SevenNet-l3i5 (machine-learned potential) gives Ga₂CoFe (space group #4) a bulk modulus of 116 GPa.